Computed values

The Ca(Sn) defect in Sn1 Ti3 in Pm-3m (1 out of 8) was studied in HSE06, where its energy of substitution equals 4.10 eV.

Within HSE06, the Ba2 In1 Zn1(110) surface in Fm-3m (5.8 Å thin film) is found to have a WF of 2.47 eV.

the Au2 Ca3 Sr4(010) surface in C2/m (8.3 Å thin film) was studied in PBEsol, where its surface energy per unit area equals 0.49 J/m^2.

The Sr(i)× defect in Ag2 Al7 Ca1 Sr2 in C2/m (36-atom supercell, referenced to the pure elements) was studied in PBEsol+D3(BJ) (remark: doubtful: it includes the strain energy of another functional's geometry), where its formation energy equals 1.73 eV.

Within HSE06, the Al(Zn) defect (site 1 of 3) in ordered Mg0.5Zn0.5S0.5Se0.5 in Cm (1 out of 9) (remark: doubtful: it includes the strain energy of another functional's geometry) is found to have an energy of substitution of 1.46 eV.

The Bi(Pt) defect (site 5 of 5) in ordered PtSe1.8Te0.2 in P1 (1 out of 10) was studied in r2SCAN-L, where its density of states N(E) averaged over approximately EF ± 0.4 eV equals 0.226 states/eV per atom.

Within evGW@r2SCAN, Sn4SbAs3S2Te8 in Cm is found to have a calculated energy band gap of 0.26 eV.

A sheet of La2PbI2 in R-3m (2 layers) was studied in rVV10, where its ionization energy equals 4.45 eV.

Within r2SCAN+SOC, La4Zn3Ga in R-3m is found to have a density of states N(E) averaged over approximately EF ± 0.4 eV of 0.906 states/eV per atom.

Within r2SCAN, Y2Cu3Ga2 in C2/m is found to have a Debye temperature derived from elastic moduli of 318.5 K.

Within PBEsol, the (101) surface of Nb4WSi3 in I4/mcm (9.0 Å film) is found to have a WF of 4.14 eV.

Within BEEF-vdW, Au4 In1 Sb2 Sn1 in Fmmm is found to have a density of states N(E) averaged over approximately EF ± 0.4 eV of 0.440 states/eV per atom.

Within SCAN+rVV10, In2 N3 Sc1 in Immm is found to have an electron effective mass of 0.15 m0.

Within PBEsol, the (11-20) surface of BaCaCu2Si2 in P-3m1 (4.1 Å film) is found to have a WF of 3.20 eV.

Within PBEsol, Cu4 Ga2 Y1 in I4/mmm is found to have an average volume per atom of 14.4 Å^3/atom.

the S3 Sr1(100) surface in P-421m (10.0 Å thin film) was studied in HSE06, where its ionization energy equals 5.78 eV.

Within r2SCAN, the Ga(Si) defect in Ir2 Si1 in Pnma (1 out of 8) is found to have a density of states N(E) averaged over approximately EF ± 0.4 eV of 0.438 states/eV per atom.

Within HSE06, the Cu(Zn) defect (site 3 of 6) in Se1 Zn1 in Cm (1 out of 18) (remark: doubtful) is found to have a net μ_spin per cell of 0.000 Bohr magnetons and a maximum local spin moment of 0.000 Bohr magnetons.

Within HISS, the v(Hf)× defect (site 2 of 2) in Hf3 Ir12 Sc1 in P4/mmm (simulation box of 32 atoms) is found to have a density of states N(E) averaged over approximately EF ± 0.4 eV of 0.509 states/eV per atom.

Mg5 Sc3 in Cmmm was studied in r2SCAN, where its a-axis length equals 7.344 Å, its b equals 10.05 Å and its length of lattice vector c equals 4.990 Å.

A (001) thin film of Cu1 Ni1 (film thickness ca. 8 Å, Miller–Bravais indices {10-11} in the hexagonal parent, Pt substitution at the outermost Cu positions) was studied in PBEsol, where its net magnetization equals 0.19 μ_B/atom.

Within PBEsol, the F6 Hf1 Rb2(11-20) surface in P-3m1 (9.1 Å thin film) is found to have an ionization energy of 8.23 eV.

Within r2SCAN, ordered W0.5Mo0.5Ge0.25Si1.75 in Cm is found to have a density of states N(E) averaged over approximately EF ± 0.4 eV of 0.107 states/eV per atom.

Within PET-OMAD-S (machine-learned potential), the Ta(Ir) defect in L10 NbIr (1 out of 16) is found to have an energy of substitution of 1.73 eV.

Within HSE06, the Al1 In1 Sr1 Te4(100) surface in P4/nbm (12.4 Å thin film) is found to have a calculated Eg^dir of 2.053 eV.

A neutral Pt vacancy (site 2 of 3) in Ca2Pt4Zn3Ga in P-4m2 (30-atom cell) was studied in MS0, where its density of states N(E) averaged over approximately EF ± 0.4 eV equals 0.338 states/eV per atom.

Within PBEsol, the Ti1 V3(110) surface in Cmcm (9.9 Å thin film) is found to have a WF of 3.56 eV.

ordered BaSbAs1.5P0.5 in P1 was studied in MACE-MPA-0 (machine-learned potential), where its bulk elastic modulus equals 30 GPa.

Ag1 Cd2 Pd5 in I4/mmm was studied in SevenNet-l3i5 (machine-learned potential), where its Voigt–Reuss–Hill shear modulus equals 37.56 GPa, its aggregate Young's modulus Y (VRH) equals 102.6 GPa, its maximum phonon frequency at Γ (simulation cell) equals 183.4 cm^-1, its Poisson's ratio from the Hill-averaged bulk and shear moduli equals 0.366, its polycrystalline longitudinal elastic wave velocity vl equals 4.075 km/s and its transverse acoustic velocity vT in polycrystalline form equals 1.872 km/s.

Within r2SCAN, the Li(Ni) defect in B2 Fe2 Ni1 in P4/mbm (1 out of 8) is found to have a density of states N(E) averaged over approximately EF ± 0.4 eV of 0.523 states/eV per atom, a spin polarisation of the electronic states near the Fermi level of -31.46 %, a net μ_spin per cell of 35.68 Bohr magnetons and a maximum local spin moment of 2.187 Bohr magnetons.

The Si(Bi) defect (9-fold site) in Ba10 Bi4 O3 in I4/mmm (1 out of 8) was studied in optB88-vdW, where its density of states N(E) averaged over approximately EF ± 0.4 eV equals 0.409 states/eV per atom.

Within PBEsol, a (100) thin film of Au3 Mn1 (approximately 8 Å thick) is found to have an a-axis length of 4.012 Å, a b of 8.103 Å, an average distance from each atom to its closest neighbor of 2.792 Å and a geometric thickness (center to center of the outermost atoms) of 6.006 Å.